NiPd3Co4 (space group Amm2) by PET-OMat-S (machine-learned potential) → V/N 12.7 A^3/atom
AlGaBAs3 (space group P3m1), (0001)-plane biaxial strain: +0.8% by SevenNet-0 (machine-learned potential) → V/N 20.2 A^3/atom
Ga6NP5 (space group C222), +2.4% biaxial strain in the (001) plane by GFN1-xTB (tight binding) → V/N 21.3 A^3/atom
InCu4V (space group P63mc) by GGA-PBE → V/N 14.2 A^3/atom